Computed values

Task: estimate the DFT-LDA result for L10 FeNi (space group P4/mmm, #123).
Answer: computed energy gap 0.0 eV

Q: What does HSE06 hybrid DFT give for ScLuLa$_{6}$O$_{2}$ (space group Fm$\bar{3}$m, #225) (+1% biaxial strain in the (001) plane, other dimensions held)?
A: The computed energy gap is 0.0 eV.